DFT results

plasma-free ALD of Ru metal on Ru(0001) by successive pulses of Ru(CO)5, O3 and H2, doses: 10 Pa for 2 s then 100 Pa for 10 s then 100 Pa for 10 s, with 5 s purges; a mean-field microkinetic model on r²SCAN+rVV10//rev-vdW-DF2 (worse than guessing on published processes) (remark: this model missed its lab check; the model has no sink for the precursor's carbon, so any that stays limits growth); lower limit of the ALD temperature window (scanned from 50 to 400 °C): 75 °C